Simulation summary

Bi2RuAlO6 (Fm-3m), at p = 6 GPa | PET-OMat-S (machine-learned potential) | volume: 11.3 Å³/atom
NbWMo2Se8 (P-6m2) | rVV10 | volume: 21.7 Å³/atom
H2HgSnO4 (Pmc21), under biaxial strain of -1% in the (001) plane | GGA-PBEsol | volume: 10.8 Å³/atom
LiZr2S4 (C2/m), -1.2% biaxial strain in the (100) plane | PET-OMat-S (machine-learned potential) | volume: 20.2 Å³/atom
Co2RhPt (P3m1) | GGA-PBEsol | volume: 12.7 Å³/atom
LaLuAl2O6 (R32) | GGA-PBE | volume: 10.7 Å³/atom
YScGaN3 (P3m1), under biaxial strain of -1.5% in the (0001) plane | GGA-PBE | volume: 11.7 Å³/atom
SnMoS4 (P-6m2), at p = 0.5 GPa | optB88-vdW | volume: 20.4 Å³/atom
YCo3B4O12 (R32) | PBE+U | volume: 9.2 Å³/atom
TaTiRe2 (P2/m), under biaxial strain of -0.5% in the (001) plane | GGA-PBEsol | volume: 15.3 Å³/atom
beta-Ge3N4 (P63/m), started as P63 | SevenNet-0 (machine-learned potential) | volume: 12.7 Å³/atom
Zn7S2Se5 (R3m) | Stillinger-Weber (force field) | volume: 21.9 Å³/atom